Crystal; System; Functional; Remark; Result
bare Mo(110) surface; "surface Mo atom (bonded to H and 10 Mo; level with the adsorbate-free surface's top heavy atom; one of 4 alike) beside the adsorbed product of the step H2 → H* + H* (H2 dissociates at a bond to H), adsorbed at a surface density of 0.89 × 10¹⁴ per cm²"; RPBE ΔSCF on r²SCAN+rVV10 geometries; the product may have lower forms; "core-level Mo 3d5/2 binding energy (from the Fermi level, calibrated to one measured line) 227.73 eV; core-level Mo 3d5/2 binding-energy shift (relative to the substrate's own line) -0.17 eV"
amorphous HfO2 with 6.7 F atoms/nm²; "Mo atom (in ClMoO2; bonded to 2 O and Cl, and to O of the surface) of reacted MoO2Cl2 (split into ClMoO2 (on Hf and O) and Cl (on Hf)), adsorbed at a surface density of 0.84 × 10¹⁴ per cm²"; PBEsol ΔSCF on r²SCAN+rVV10 geometries; "its lab check passed, but had no case like this; one small patch, and a learned potential made the glass; the surface is metastable, as it has a lower form; its calibration, in a metal, may not carry over; other products may be lower; less sure, as electrons probably drifted into a level that the hole pulls down; functionals disagree widely; less sure for a transition metal in a compound"; core-level Mo 3d5/2 binding energy (from the vacuum level of the adsorbate-free surface, calibrated to one measured line) 237.94 eV
bare Rh(111) surface; "Mo atom (in C4MoO4; bonded to 4 C and O, and to 4 Rh of the surface) of reacted Mo(CO)6 (split into C4MoO4 (on Rh) and 2 × CO (on Rh)), adsorbed at a surface density of 1.01 × 10¹⁴ per cm²"; RPBE ΔSCF on r²SCAN+rVV10 geometries; "its lab check passed, but had no case like this; its calibration, in a metal, may not carry over; other products may be lower; less sure for a transition metal in a compound"; core-level Mo 3d5/2 binding energy (from the Fermi level, calibrated to one measured line) 227.51 eV
α-cristobalite SiO2(101) surface with 4.9 single silanol groups per nm²; "Mo atom (in C8H19MoN2; bonded to H and 2 N, and to O of the surface) of the adsorbed product of the step O-Mo(NtBu)2(NMe2)* → O-MoH(NtBu)2* + MeN=CH2 (earlier: Mo(NtBu)2(NMe2)2 binds at O-H and loses NMe2 as HNMe2), adsorbed at a surface density of 0.61 × 10¹⁴ per cm²"; r²SCAN ΔSCF on r²SCAN+rVV10 geometries; "its lab check passed, but had no case like this; its calibration, in a metal, may not carry over; the product may have lower forms; less sure for a transition metal in a compound"; core-level Mo 3d5/2 binding energy (from the vacuum level of the adsorbate-free surface, calibrated to one measured line) 235.95 eV